Calculated properties

| formula | space group | case | functional | remark | cleavage energy [J/m²] |
|---|---|---|---|---|---|
| SnSSe | Cm | two-dimensional crystal, thickness of 2 layers | PBE+D3(BJ) | - | 0.35 |
| NbSSe | P63mc | sheet, 2 layers | PBE+rVV10L | doubtful: it includes the strain energy of another functional's geometry | 0.30 |
| BiSbS3 | R3m | two-dimensional crystal, thickness of 2 layers | PET-OMat-S+D3(BJ) (machine-learned potential) | - | 0.32 |
| BiAsSeTe2 | R3m | two-dimensional crystal, thickness of 3 layers | PET-OMAD-S+D3(BJ) (machine-learned potential) | - | 0.78 |